Calculated properties

## Ag2HgGeS4 (space group I-42m)
r²SCAN results
electronic permittivity by r2SCAN: 7.88

## Ag2P3 (space group C2/m)
r²SCAN results
electronic permittivity by r2SCAN: 12.49

## Ag2Al2SSe3 (space group C2)
r²SCAN results
electronic permittivity by r2SCAN: 5.89

## BF8Sb (space group P21/c)
r²SCAN results
electronic permittivity by r2SCAN: 1.94